HSE06 on r2SCAN geometries gives an In atom (bonded to 6 O; 2.86 Å from the defect) at interstitial H (charge +1; as a hydroxyl; nearest metals Zn at 2.4 Å, In at 2.6 Å, In at 2.9 Å, In at 3.1 Å and Ga at 3.2 Å) in InGaZnO₄ (amorphous, low density, 5.24 g/cm³) (remark: such values missed their lab check, which had only other elements; a learned potential made the glass; the sign means little, as η is near 1) a quadrupole coupling constant C_Q of ¹¹⁵In of -278 MHz.